formula & system & method & remark & result \\
\hline
amorphous InGaZnO4 of low density (4.75 g/cm³) & Zn atom (bonded to 5 O at 1.88 to 2.46 Å), defect-free, quenched sample 2 & LAK on r2SCAN geometries & such values missed their lab check; a learned potential made the glass & zinc-67 quadrupolar coupling C_Q -28.7 MHz \\
m-zirconium dioxide & N at an interstitial site (N_i), defect charge -1, O site with CN = 3, host d(O–Zr) = 2.05–2.16 Å & r2SCAN & - & net Bader charge of one oxygen atom located 3.5 Å from the centre of the defect -1.29 e; net Bader charge of one oxygen atom located 3.6 Å from the centre of the defect -1.35 e; net Bader charge of one oxygen atom located 4.4 Å from the centre of the defect -1.36 e \\
amorphous In-Ga mixed oxide with a molar In-to-Ga ratio of 1:1 & O atom (bonded to 1 In and 2 Ga; 2.67 Å from the defect) at interstitial H (charge -1; as H on metal; nearest metals Ga at 1.6 Å, In at 1.9 Å, Ga at 2.7 Å, In at 2.9 Å and Ga at 3.0 Å) & LAK on r2SCAN geometries & such values missed their lab check; a learned potential made the glass; usually not the lowest form at this charge & ¹⁷O quadrupolar coupling constant C_Q 4.35 MHz \\
C2H4 adsorbed on a free monolayer of MoS2, with one top S in 16 missing & coverage 0.72 per nm², intact & ωB97M-V//r2SCAN+rVV10 & not checked against measurements & ΔE_ads (negative means binding) -0.30 eV \\